Computed values

compound	space group	system	functional	remark	result
cubic Cu	Fm-3m	Sb solute atom at the (111) surface, close-packed B step (triangular riser) of the non-reconstructed (332) vicinal face, 11.7 Å terrace width, Sb line density 1 per 7.6 Å of step, reference state: Sb dopant in a topmost-layer Cu site midway across the terrace	r2SCAN+rVV10 on rescaled PBEsol geometries	not checked against measurements; sensitive to the k-mesh	site energy for substitution of a step-edge Cu atom -0.46 eV; E_site (solute replacing top-layer Cu at the step foot) 1.15 eV; energy of the adatom site at the step, with the extra Cu atom at its bulk chemical potential -0.17 eV; site energy as a terrace adatom (extra Cu atom referenced to the bulk) 0.53 eV
cubic Al3Sc	Pm-3m	substitutional Ni on the Sc sublattice at an anti-phase boundary on (111), shift vector (1/2)[1-10], taking its bulk site as zero	r2SCAN (VASP)	not checked against measurements; the reference site may not be converged; a lower structure may be missing	E_site at d = 1.2 Å from the fault center (neighbors: 11 Al, 1 Sc) -0.562 eV; site energy ΔE for 12-fold Al coordination, 3.5 Å from the central plane of the planar defect -0.065 eV; site energy ΔE for 12-fold Al coordination, 5.9 Å from the central plane of the planar defect 0.050 eV; site energy ΔE for 12-fold Al coordination, 8.3 Å from the central plane of the planar defect -0.066 eV